Simulation summary

CaAgScSe3 (space group Cmcm) by r²SCAN => distance to the next valence band 0.00 eV
palladium phosphide sulfide (PdPS) (space group Pbcn) by r2SCAN+rVV10 => bulk modulus 71 GPa
YSc2Pd3 (space group P4/mmm) by r²SCAN => shear modulus 37.0 GPa, Young's modulus 100 GPa, Poisson ratio 0.35, density 7.25 g/cm³, hydrostatic bulk modulus 112 GPa, universal anisotropy index 0.02
TmInSnBr6 (space group P312) by r2SCAN+rVV10 shifted to the HSE06 gap => refractive index at 589 nm (across c) 2.23, refractive index at 589 nm (along c) 2.17
K2NaV3F12 (space group R-3) by r2SCAN+U shifted to the HSE06 gap => onset of direct absorption at 1 per μm 3.23 eV, calculated onset above band gap 0.00 eV, onset of direct absorption at 10 per μm 3.26 eV, direct absorption at 589 nm 0.00 per μm, efficiency of an ideal solar cell 0.5 μm thick by direct absorption 1.4 %
SrCaSn2Br8 (space group P2/m) by r2SCAN+rVV10 => quadrupole coupling size (Ca) 0.573 MHz, highest NQR line (Ca) 0.116 MHz, field gradient Vzz (Sn) -1.56 ×10²¹ V/m², field gradient's asymmetry (Sn) 0.46
Ba3AlGe3 (space group Imm2) by r²SCAN => permittivity at 633 nm (ε1) 9.3, permittivity at 633 nm (ε2) 11
CdRuCl6 (space group C2/m) by r2SCAN+rVV10 => energy above hull 75 meV/atom, cohesive energy 2.94 eV/atom, density 3.14 g/cm³
Ba6RhPdAu (space group P-31c) by r²SCAN => nearest neighbours (Ba–Rh) 3.07 Å, nearest neighbours (Ba–Pd) 3.17 Å, nearest neighbours (Ba–Au) 3.36 Å
KSbTeO6 (space group P312) by r2SCAN shifted to the HSE06 gap => onset of direct absorption at 1 per μm 5.25 eV, calculated onset above band gap 0.64 eV, onset of direct absorption at 10 per μm 5.48 eV, direct absorption at 589 nm 0.00 per μm, efficiency of an ideal solar cell 0.5 μm thick by direct absorption 0.0 %
La2(CN2)NCl (space group Cmmm) by r2SCAN shifted to the HSE06 gap => onset of direct absorption at 1 per μm 3.54 eV, calculated onset above band gap 0.80 eV, onset of direct absorption at 10 per μm 4.33 eV, direct absorption at 589 nm 0.00 per μm, efficiency of an ideal solar cell 0.5 μm thick by direct absorption 0.8 %
AcGa(PO4)2 (space group P-3) by r²SCAN => distance to the next valence band 0.00 eV